We ran PBEsol on a Ru2CoAl3(101) slab (P4/mmm, #123) (13.9 Å film) and found that its mean distance to the nearest neighbour is 2.487 Å, its distance between the film's outermost nuclei is 12.69 Å and its shortest distance between two atoms is 2.384 Å.
When a 2D slab of IrPS3Se (C2/m, #12) (2 layers) is calculated with HSE06+D3, the mean distance to the nearest neighbour is 2.132 Å, the height between the outermost atoms is 9.428 Å and the mean spacing of the layers is 6.090 Å.